| Formula | Space group | Case | Method | Result |
|---|---|---|---|---|
| tetragonal TaLaPO | P4/nmm | - | GGA-PBEsol | lowest optical phonon at the zone centre (negative if imaginary) 61.32 cm⁻¹ |
| Rb4SSe | P4/mmm | -0.5% biaxial strain in the (001) plane | HSE | lowest optical phonon at the zone centre (negative if imaginary) 46.40 cm⁻¹ |
| InAl2P2Sb | Cm | -1.2% uniaxial strain along [100] | GGA-PBEsol | lowest optical phonon at the zone centre (negative if imaginary) 62.92 cm⁻¹; mean lattice thermal conductivity at 300 K 18.31 W/(m K); mean lattice thermal conductivity at 300 K with a single isotope of each element 18.43 W/(m K) |
| rhombohedral chromium silicon tritelluride | R-3 | - | r2SCAN+D3(BJ) | lowest optical phonon at the zone centre (negative if imaginary) 81.17 cm⁻¹ |
| rhombohedral AlBAs<sub>2</sub> | R3m | +2% biaxial strain in the (0001) plane | GGA-PBEsol | lowest optical phonon at the zone centre (negative if imaginary) 86.50 cm⁻¹; mean lattice thermal conductivity at 300 K 49.70 W/(m K); lattice thermal conductivity across the c axis at 300 K 51.84 W/(m K); lattice thermal conductivity along the c axis at 300 K 45.41 W/(m K); mean lattice thermal conductivity at 300 K with a single isotope of each element 50.22 W/(m K) |
| Y2S2BrI | Pmm2 | on the lattice of Sc2S2BrI | rVV10 | lowest optical phonon at the zone centre (negative if imaginary) 35.09 cm⁻¹ |
| trigonal YLa<sub>2</sub>O<sub>3</sub> | P-3m1 | -2.4% biaxial strain in the (0001) plane | r²SCAN | lowest optical phonon at the zone centre (negative if imaginary) 99.35 cm⁻¹ |
| Pt6CdAg3 | Pm | - | PET-OMAD-S (machine-learned potential) | lowest optical phonon at the zone centre (negative if imaginary) 34.32 cm⁻¹ |
| orthorhombic Pd<sub>3</sub>K<sub>2</sub>Se<sub>4</sub> | Fmmm | - | GGA-PBEsol | lowest optical phonon at the zone centre (negative if imaginary) 68.36 cm⁻¹ |
| Ga5AlP2Sb4 | P3m1 | - | PET-OMAD-S (machine-learned potential) | lowest optical phonon at the zone centre (negative if imaginary) 30.32 cm⁻¹ |
| trigonal Bi<sub>2</sub>H<sub>2</sub>ClI<sub>3</sub> | P3m1 | - | PET-OMat-S+D3(BJ) (machine-learned potential) | lowest optical phonon at the zone centre (negative if imaginary) -95.04 cm⁻¹ |
| GeSc2Se4 | R3m | - | r2SCAN+rVV10 | lowest optical phonon at the zone centre (negative if imaginary) 29.43 cm⁻¹ |
| trigonal ZnCd<sub>3</sub>S<sub>2</sub>Te<sub>2</sub> | P3m1 | at 1.5 GPa | HSE | lowest optical phonon at the zone centre (negative if imaginary) 24.04 cm⁻¹ |
| orthorhombic PtNb<sub>4</sub> | Fmmm | on the lattice of Nb4Ni | PET-OMat-S (machine-learned potential) | lowest optical phonon at the zone centre (negative if imaginary) 47.16 cm⁻¹ |
| cubic BiCo<sub>4</sub>In<sub>4</sub>Sb<sub>3</sub> | P-43m | +2% uniaxial strain along [110], other dimensions held | GGA-PBEsol | lowest optical phonon at the zone centre (negative if imaginary) 54.72 cm⁻¹ |
| monoclinic Ca<sub>4</sub>Cu<sub>2</sub>SbAsBi<sub>2</sub> | Cm | - | GGA-PBEsol | lowest optical phonon at the zone centre (negative if imaginary) 38.16 cm⁻¹ |